Computed values

GeSb2Se2Te2, freestanding sheet by DFT (PBE) → conduction-band effective mass 0.10 m_e
NaLi2N3O6 [Imm2] by DFT (PBEsol) → conduction-band effective mass 4.12 m_e
PbCdSSe [R3m] by DFT-LDA → conduction-band effective mass 0.25 m_e
beta-indium(II) selenide [P6_3/mmc], freestanding sheet, 1L by r2SCAN+D3(BJ)-ATM → conduction-band effective mass 0.20 m_e